iron (Fe) in Im-3m, no. 229, brittle cleavage along a (110) sheet of Ni solutes occupying Fe lattice sites, 4.55 Ni atoms/nm² (1 per 4 primitive surface cells), charge-neutral supercell, cleaved between atomic layers 1.97 Å apart by PBEsol (remark: this method missed its lab check) → relaxed ΔW$_{sep}$ per Ni atom (bulk-to-surface E$_{seg}$, negative if embrittling) -0.59 eV, relative shift of the relaxed separation work from the pure-crystal value -7.3 %